Calculated properties

crystal & case & theory & remark & O K-edge absorption threshold (taken at a cross-section of 0.25 Mb) [eV] & centre of gravity of the oxygen K-edge X-ray absorption spectrum over 528–548 eV [eV] & energy of the 1st of 4 peaks in the oxygen K-edge X-ray absorption spectrum [eV] & photon energy of O K-edge absorption peak 2 of 4 [eV] & energy position of peak 3 of 4 in the O K-edge absorption spectrum [eV] & location of the 4th of 4 maxima in the O K-edge absorption cross-section [eV] \\
\hline
amorphous InGaZnO4 (a-InGaZnO4) & O atom (neighbours Zn at 1.92 Å (which has 4 O), In at 2.00 Å (4 O), In at 2.07 Å (6 O)), defect-free, quenched sample 8, 1 eV broadening, energy scale calibrated to ZnO's measured peak & r2SCAN with a full core hole & such values missed their lab check; a learned potential made the glass & 531.39 & 538.59 & 533.5 & 537.5 & 540.2 & 544.9 \\